crystal, space group, system, theory, remark, result
BeCu (1 1 1) surface, "Pm-3m, #221", "asymmetric 15.4 Å slab cleaved across an interlayer gap of 0.77 Å to expose copper and beryllium faces, positions optimized in the 1×1 cell, beryllium face, Be lying 1.06 Å deeper than the outermost atom", r2SCAN, -, outward displacement from the ideal bulk position 0.23 Å; in-plane displacement from the bulk position 0.00 Å; Bader charge 1.41 e; d_min(Be-Cu) 2.226 Å
TaIr3 (1 1 1) surface, "Pm-3m, #221", "L1₂ structure, 15.7-Å-thick slab relaxed in the 1×1 cell, cleavage between layers separated by 2.25 Å, mixed Ir/Ta outer layers on both sides, the Ir atom lying 2.19 Å below the outermost atom", r2SCAN, -, outward displacement from the ideal bulk position -0.01 Å; in-plane displacement from the bulk position 0.01 Å; Bader charge -0.54 e; d_min(Ir-Ta) 2.684 Å
Al3Zr (1 0 1) surface, "I4/mmm, #139", "D023 structure, 15.6 Å slab, relaxed in the 1×1 cell, cut between atomic planes 0.49 Å apart, with Al outermost on both sides, on one of the slab's two faces, for the Zr atom 1.75 Å below the outermost atom", r2SCAN, -, outward displacement from the ideal bulk position 0.05 Å; in-plane displacement from the bulk position 0.04 Å; Bader charge 0.95 e; d_min(Zr-Al) 2.837 Å
InGaZnO4, R3m, "(0001) surface, cation-ordered R3m structure, 17.2 Å slab, relaxed in the 1×1 cell, cut between atomic planes 1.96 Å apart, with O outermost on one side and Ga and O on the other, on the side cut with Ga and O outermost, for the O atom 2.29 Å below the outermost atom", r2SCAN, a lower structure may be missing; may depend on the slab's thickness, outward displacement from the ideal bulk position 0.07 Å; in-plane displacement from the bulk position 0.00 Å; Bader charge -1.32 e; d_min(O-Ga) 1.894 Å; atomic moment μat 0.00 Bohr magnetons
SrF2 (1 1 1) surface, "Fm-3m, #225", "C1-type slab 16.7 Å thick relaxed in 1×1, split between atomic planes 1.67 Å apart, F-terminated on both faces, the F lying 1.64 Å below the topmost atom", r2SCAN, -, outward displacement from the ideal bulk position -0.02 Å; in-plane displacement from the bulk position 0.00 Å; Bader charge -0.86 e; d_min(F-Sr) 2.486 Å